DFT results

The ligand transfer F* + B(CH3)3 → CH3* + BF(CH3)2, which hands CH3 to a top Al atom (originally bonded to 6 F) on six-coordinate site of α-AlF3(01-12) (1.92 nm² cell) was studied in HSE06-D3(BJ)//r²SCAN+rVV10 (remark: not checked against measurements), where its ΔE of the deepest bound state found vs. the separated reactants equals -0.84 eV and its E(separated products) − E(most strongly bound state found) equals 1.29 eV.

The ligand transfer F* + TiCl4 → Cl* + TiFCl3, which hands Cl to a top Hf atom (originally bonded to 5 F and 3 O; already with 2 Cl in place of as many F; already 2.8 Å from its original site) on F-terminated m-HfO2(-111) (18.3 F nm⁻²) (1.31 nm² cell) was studied in HSE06-D3(BJ)//r²SCAN+rVV10 (remark: not checked against measurements; the starting surface has a lower form; the surface is metastable, as it has a lower form), where its ΔE of the deepest bound state found vs. the separated reactants equals -1.64 eV and its E(separated products) − E(most strongly bound state found) equals 1.82 eV.

Within ωB97M-V//r²SCAN+rVV10, the ligand transfer F* + Zn(C2H5)2 → C2H5* + ZnF(C2H5), which hands C2H5 to a top Al atom (originally bonded to 4 F and 2 O) on amorphous AlOF (1.39 nm² cell) (remark: not checked against measurements; one site of one small amorphous model; the starting site has a lower form) is found to have a ΔE of the deepest bound state found vs. the separated reactants of -1.42 eV.

The ligand transfer F* + Ti(NMe2)4 → NMe2* + TiF(NMe2)3, which hands NMe2 to a top Hf atom (originally bonded to 6 F) on HfF4(100) (1.52 nm² cell) was studied in rev-vdW-DF2//r²SCAN+rVV10 (remark: not checked against measurements), where its ΔE of the deepest bound state found vs. the separated reactants equals -2.15 eV and its E(separated products) − E(most strongly bound state found) equals 1.62 eV.

The ligand transfer F* + NbCl5 → Cl* + NbFCl4, which hands Cl to a top Ga atom (originally bonded to 3 F and 2 O) on fluorinated β-Ga2O3(010) with 11.6×10¹⁴ F/cm² (1.37 nm² cell) was studied in ωB97M-V//r²SCAN+rVV10 (remark: not checked against measurements; the surface is metastable, as it has a lower form), where its ΔE of the deepest bound state found vs. the separated reactants equals -2.74 eV.

Within RPBE//r²SCAN+rVV10, the ligand transfer F* + Sn(acac)2 → acac* + SnF(acac), which hands acac to a top Ga atom (originally bonded to 5 F) on amorphous GaF3 (1.39 nm² cell) (remark: not checked against measurements; one site of one small amorphous model) is found to have a ΔE of the deepest bound state found vs. the separated reactants of -1.26 eV and an E(separated products) − E(most strongly bound state found) of 0.37 eV.

Within r²SCAN+rVV10, the ligand transfer F* + Hacac → acac* + HF, which hands acac to a top In atom (originally bonded to 3 O and 3 F) on fluorinated bixbyite In2O3(111), with 3.4 F per nm² (1.78 nm² cell) (remark: not checked against measurements) is found to have a ΔE of the deepest bound state found vs. the separated reactants of -1.49 eV.

The ligand transfer F* + BCl3 → Cl* + BFCl2, which hands Cl to the added Zr atom (originally bonded to 6 F) on β-ZrF4(100) with one added ZrF4 unit (1.54 nm² cell) was studied in ωB97M-V//r²SCAN+rVV10 (remark: not checked against measurements), where its ΔE of the deepest bound state found vs. the separated reactants equals -0.88 eV and its E(separated products) − E(most strongly bound state found) equals 0.55 eV.

The ligand transfer F* + ZrCl4 → Cl* + ZrFCl3, which hands Cl to a top Zn atom (originally bonded to 4 F and 1 O) on fluorinated wurtzite ZnO(10-10) with 11.9 F/nm² (1.34 nm² cell) was studied in HSE06-D3(BJ)//r²SCAN+rVV10 (remark: not checked against measurements; the surface is metastable, as it has a lower form), where its ΔE of the deepest bound state found vs. the separated reactants equals -2.79 eV and its E(separated products) − E(most strongly bound state found) equals 1.97 eV.

The ligand transfer F* + SiHCl(CH3)2 → Cl* + SiHF(CH3)2, which hands Cl to a top Hf atom (originally bonded to 6 F) on amorphous HfOF2 (1.39 nm² cell) was studied in HSE06-D3(BJ)//r²SCAN+rVV10 (remark: not checked against measurements; one site of one small amorphous model), where its ΔE of the deepest bound state found vs. the separated reactants equals -1.39 eV and its E(separated products) − E(most strongly bound state found) equals 1.25 eV.

Within r²SCAN+rVV10, the ligand transfer F* + AlH(CH3)2 → H* + AlF(CH3)2, which hands H to a top Al atom (originally bonded to 2 O and 2 F) on amorphous Al2O3 (7.2 F nm⁻²) (1.11 nm² cell) (remark: not checked against measurements; one patch of a glass that a learned potential made; the surface is metastable, as it has a lower form) is found to have a ΔE of the deepest bound state found vs. the separated reactants of -2.38 eV and an E(separated products) − E(most strongly bound state found) of 2.24 eV.

Within RPBE//r²SCAN+rVV10, the ligand transfer F* + SiCl4 → Cl* + SiFCl3, which hands Cl to a top Mg atom (originally bonded to 5 F) on MgF2(110) (1.58 nm² cell) (remark: not checked against measurements) is found to have a ΔE of the deepest bound state found vs. the separated reactants of 0.06 eV.